First-principles data

Task: estimate the PBEsol result for orthorhombic ordered Sc0.5In0.25Al0.25N [Pmmm] (remark: doubtful: it includes the strain energy of another functional's geometry).
Answer: enthalpy of mixing ΔH_mix from the Pmmm end members Sc3AlN4 and In3AlN4 19.49 meV per atom

Q: What does PBEsol give for orthorhombic ordered Sc0.25In0.5Al0.25N [Pmmm] (remark: doubtful: the cell and its end members may not have kept one structure)?
A: The enthalpy of mixing ΔH_mix from the Pmmm end members Sc3AlN4 and In3AlN4 is 58.58 meV per atom.